Calculated properties

[r2SCAN on r2SCAN+rVV10 geometries] vitreous GeS2, reaction Ge-S + NH3 → Ge-NH2 + H-S of one molecule with one Ge-S bond, minimum over the sampled bonds of this type (remark: the same calculation in r2SCAN+rVV10 missed its lab check on reaction energies; a learned potential made the glass; includes a settling of the glass itself): product-state energy with the free molecule plus empty glass as the zero of energy (negative = more stable) = -0.67 eV
[optB88-vdW//rev-vdW-DF2] the reaction SiH3CH3* → CH3* + SiH3* on Si-terminated NbSi2(10-12) precovered with 7.8 CH3 per nm², 1.53 nm² cell (remark: not checked against measurements; the surface itself rearranges; the layer rearranges into a higher form than its reference, and a lower one may exist; may include a further rebuilding of the surface): surface reaction energy ΔE, each adsorbate in its own cell = 0.66 eV